Computed values

- amorphous InGaZnO4, O atom (bonded to 2 In and 2 Zn; 2.69 Å from the defect) at an O vacancy holding two H (charge 0; as two H on metals; the missing O was bonded to 3 In and 1 Ga; nearest metals Ga at 1.7 Å, In at 2.1 Å, In at 2.3 Å, In at 2.6 Å and Zn at 3.4 Å): r2SCAN (remark: not checked against measurements; a learned potential made the glass; with the core hole its sign may differ) initial-state ΔBE(O 1s) vs. the O mean in the defect-free film -0.19 eV, O 1s BE shift (initial state only, same atom, defective minus pristine) -0.11 eV
- α-cristobalite SiO2(101) with 2.4 OSiMe3 and 2.4 OH per nm², surface Si atom (bonded to O and 2 C, and to O of the adsorbate; 1.4 Å below the adsorbate-free surface's top heavy atom) beside reacted acetylacetone (enol) (turned into C6H11O2 (with CH3 from the slab, on Si)), coverage 0.61 per nm²: r2SCAN+rVV10 (remark: one of several forms of this termination; other products may be lower) interatomic distance between bonded Si and O atoms 1.65 angstrom, interatomic distance between bonded Si and C atoms 1.85 angstrom, distance from surface Si to the bonded O atom of the adsorbate 1.64 angstrom